Compound  Symmetry  System  Theory  Remark  Substitution energy [eV]
double perovskite AlCa2O6Ta  -  S_O defect (site 1 of 3), 1 in every 24 substituted  DFT (r2SCAN)  doubtful: the cell isn't fully relaxed  5.0
Mo2SeTe3  P2/m  I substituting for Se, 1 in 4  DFT (LDA)  doubtful: it includes the strain energy of another functional's geometry  0.7